Q: What does transition-state theory on r2SCAN+rVV10 give for the reaction O-H* + GaEt3 → O-GaEt2* + C2H6 (first ligand exchange) on hydroxylated α-cristobalite SiO2(101) with 4.9 single silanols per nm² (1.63 nm² supercell) (remark: this method missed its lab check on barriers)?
A: The common logarithm of the rate constant in s⁻¹ for the adsorbed reactant to cross the barrier at 100 °C is 4.4, the common logarithm of the rate constant in s⁻¹ for the adsorbed reactant to cross the barrier at 200 °C is 6.2, the common logarithm of the rate constant in s⁻¹ for the adsorbed reactant to cross the barrier at 300 °C is 7.4 and the common logarithm of the rate constant in s⁻¹ for the adsorbed reactant to cross the barrier at 400 °C is 8.2.

Task: estimate the PBEsol result for a perovskite SrTiO3 supercell of 8 formula units with 1 Ti replaced by Sc and 1 H added interstitially (stress-free P1 cell, most stable ordering found, pseudocubic frame with a ≤ b ≤ c) (remark: not checked against measurements; its symmetry isn't settled).
Answer: unit cell parameter a 3.885 Å, unit-cell dimension b 3.918 Å, c lattice parameter 3.964 Å, volume per f.u. 60.34 Å3, average bond angle at the anions bridging octahedra 168.6 degrees and largest cell-angle deviation Δθ_max from 90° 0.2 degrees

Task: estimate the r2SCAN ΔSCF on HSE06 geometries result for an O atom (bonded to 2 Si at 1.60 to 1.67 Å with an angle of 139°; 3.3 Å from the defect's centre; 0.8 Å into the amorphous SiO2 from the Si/SiO2 interface at the channel's lower face) at a Si dangling bond (backed by three Si) (charge -1; 0.3 Å into the Si from the Si/SiO2 interface at the channel's lower face) in a stack of Al2O3/SiO2 on a (001)-oriented silicon substrate (remark: atoms' shifts narrowly missed their lab check; one small model of the interface).
Answer: O 1s core-level shift relative to the mean binding energy inside the defect-free amorphous SiO2 on the channel's upper face -1.57 eV

Task: estimate the r2SCAN+rVV10 result for Ru_4 on clean ZrN(100) (lowest-energy isomer identified, without surface reaction) (remark: this method missed its lab check; the program warned about an electronic state).
Answer: binding energy of one atom to the rest of the adsorbed cluster, relative to an isolated adatom (positive if bound) 0.55 eV

Task: estimate the r2SCAN result for a Zn atom (bonded to 4 O; 3.85 Å from the defect) at an O vacancy (charge 0; the missing O was bonded to 1 In and 3 Zn; nearest metals In at 1.3 Å, Zn at 1.7 Å, Zn at 2.4 Å, Zn at 2.6 Å and Zn at 3.5 Å) in amorphous In-Zn mixed oxide with a molar In-to-Zn ratio of 1:2 (remark: such values missed their lab check; a learned potential made the glass).
Answer: ⁶⁷Zn quadrupolar coupling constant C_Q -21.1 MHz and quadrupolar asymmetry parameter η_Q 0.73

Q: What does transition-state theory on r2SCAN+rVV10 give for the reaction O-[C5H15N2Si]* + MoO2Cl2 → O-MoO2Cl* + [C5H15N2Si]Cl at a full inhibitor layer of tris(dimethylamino)(methyl)silane (bound by SiMe(NMe2)3 + H* → SiC5H15N2* + C2H7N; 1.8 per nm²), less one molecule per cell, on amorphous Al2O3 with 7.2 OH per nm² (1.11 nm² cell, gas at 10 Pa) (remark: not checked against measurements; an unconfirmed saddle; one patch of a glass that a learned potential made; the slab has a lower form; with estimated vibrations)?
A: The log10 of the frequency factor for reaction of the adsorbed molecule in s⁻¹ at 400 °C is 13.2 and the log10[k(400 °C)/s⁻¹] for the adsorbed precursor state reacting is 4.5.

Q: What does scalar-relativistic Hartree-Fock give for a single gas-phase pair of neutral P and Sr atoms (lowest-energy electronic solution found, vs. two non-interacting atoms) (remark: not checked against measurements)?
A: The potential energy of interaction with the atoms 0.5 Å apart is 1152.8 eV, the potential energy of interaction with the atoms 0.6 Å apart is 651.4 eV, the potential energy of interaction with the atoms 0.7 Å apart is 402.4 eV, the potential energy of interaction with the atoms 0.8 Å apart is 267.1 eV, the potential energy of interaction with the atoms 0.9 Å apart is 182.9 eV and the potential energy of interaction with the atoms 1 Å apart is 124.5 eV.

Q: What does LC-ωPBE-D3(BJ)/SMD//B3LYP-D4 with no outer waters give for the aqueous conversion of [Zn(C4H5NO4)(H2O)3] (octahedral, singlet, ligand bound by 1 amine N and 2 carboxyl O) to [Zn(C4H5NO4)(H2O)4] (octahedral, singlet, ligand bound by 1 amine N and 1 carboxyl O) (balanced by liquid water; ligand, in any protonation state: iminodiacetate) (remark: not checked against measurements)?
A: The standard Gibbs energy change at 25 °C is 37.7 kJ mol⁻¹.

Q: What does HSE06 give for monoclinic (P21/c) HfO2 with Sc on 9.38% of the cation sites and P on 9.38% of the cation sites (stress-free, one quasi-random Hf26Sc3P3O64 cell)?
A: The ⟨ε^S⟩, static relative permittivity is 16.7, the lowest eigenvalue of the clamped static dielectric tensor is 14.9, the intermediate principal static dielectric constant (strain-clamped) is 15.8 and the largest principal static relative permittivity ε^S is 19.5.

Task: estimate the r2SCAN-D4//ωB97X-D3(BJ) result for the gas-phase dissociative ionization e⁻ + mmp → Me2CO⁺ + CH2OMe + 2 e⁻ (parent molecule: 1-methoxy-2-methyl-2-propoxyl radical) (remark: not checked against measurements).
Answer: 0 K thermochemical limit for the reaction 9.34 eV

Q: What does B2GP-PLYP-D3(BJ)//ωB97X-D3(BJ) give for the electron-attachment-induced cleavage of vapor-phase ZrCl3(O2CH) into neutral ZrCl2(O2CH) and the atomic chlorine anion (remark: not checked against measurements)?
A: The 0 K thermochemical limit for the reaction is 1.24 eV.

Task: estimate the transition-state theory on r2SCAN+rVV10 result for the reaction Si-O + HCl → Si-Cl + H-O of one molecule with one Si-O bond in amorphous SiO2 with one OH group to six Si (modelled as Si36O75H6) (at one 1.64 Å bond picked for a low transition state, with the attacked Si bonded to 4 O, and the leaving O to 2 Si at an angle of 125° to the bond) (remark: not checked against measurements; the glass is a bond-switching model; the highest of 2 saddles; rough, as the saddle's unstable mode wasn't resolved; a higher saddle may lie on the way; no tunnelling or back reaction).
Answer: log10 of the pre-exponential factor in s⁻¹ at 900 °C, including the zero-point contribution 11.1